When Cd2HgZnS4 (P3m1) (P3m1 order with 30% unlike pairs) is calculated with PBEsol, the electron effective mass m* is 0.08 mₑ.